Computed values

| compound | space group | theory | mean Bader charge (Ga) [e] | mean Bader charge (Hf) [e] | mean Bader charge (Br) [e] | mean Bader charge (Cl) [e] |
|---|---|---|---|---|---|---|
| Ga2HfBr4Cl2 | C2/m, no. 12 | r²SCAN+rVV10 | 0.73 | 2.37 | -0.61 | -0.69 |